DFT results

| compound | theory | remark | log10 of an upper bound on the high-pressure rate constant in s⁻¹ (200 °C) | log10 of an upper bound on the high-pressure rate constant in s⁻¹ (300 °C) | log10 of an upper bound on the high-pressure rate constant in s⁻¹ (400 °C) |
|---|---|---|---|---|---|
| gas-phase reaction Hf(tBu)(NMe2)3 → Hf(NMe2)3 + tBu | a collision-limit estimate on CCSD(T)//PBE0-D3(BJ) | not checked against measurements | -11.1 | -5.6 | -1.7 |
| gas-phase reaction LaBr3 → LaBr2 + Br | a collision-limit estimate on ωB97M(2)//PBE0-D3(BJ) | not checked against measurements | -33.3 | -24.6 | -18.4 |
| gas-phase reaction ZrCp2(OMe)2 → ZrCp2(OMe) + OMe | a collision-limit estimate on ωB97M(2)//PBE0-D3(BJ) | not checked against measurements | -24.4 | -16.9 | -11.6 |
| gas-phase reaction La(NHMe)3 → La(NHMe)2 + NHMe | a collision-limit estimate on ωB97M(2)//PBE0-D3(BJ) | not checked against measurements | -19.5 | -12.7 | -7.9 |
| the gas-phase reaction Ta(NtBu)(OH)3 → Ta(NtBu)(OH)2 + OH | a collision-limit estimate on ωB97M-V//PBE0-D3(BJ) | not checked against measurements | -37.5 | -27.5 | -20.6 |
| gas-phase reaction [InMe2(NH2)]2 → 2 InMe2(NH2) | a collision-limit estimate on r²SCAN-D4//PBE0-D3(BJ) | not checked against measurements | -1.8 | 2.2 | 4.9 |
| gas-phase reaction Si(NHEt)(OMe)3 → Si(OMe)3 + NHEt | a collision-limit estimate on ωB97M(2)//PBE0-D3(BJ) | not checked against measurements | -30.9 | -22.0 | -15.8 |
| gas-phase reaction CH3Br → CH2Br + H | a collision-limit estimate on PBE0-D3(BJ) | not checked against measurements | -27.3 | -19.5 | -13.9 |